Cr0.125Mg0.875O [Fm-3m], randomly mixed alloy
functional: r2SCAN meta-GGA
average Mg–O nearest-neighbor distance: 2.11 Å
average Cr–O nearest-neighbor distance: 2.16 Å

Ge0.622Zn0.378Te [R3m], random alloy
functional: r2SCAN+rVV10
remark: The semilocal gap was 0.06 eV narrower at other k-points than at the end members' valleys, so the gap is too wide by about that
average Ge–Te nearest-neighbor distance: 2.80 Å
average Zn–Te nearest-neighbor distance: 2.60 Å